Computed values

r2SCAN run on AgCuY4 [P4/mmm] finished: width of the energy range where the principal components of Re ε differ in sign = 0.00 eV, average interband ε₂ between 800 and 2500 nm = 36
r2SCAN run on AgAl2O(BO3)2 [C2] finished: electron occupation of the 2p subshell per oxygen atom = 5.1, DOS-weighted average of E − E_VBM over occupied O 2p states = -2.97 eV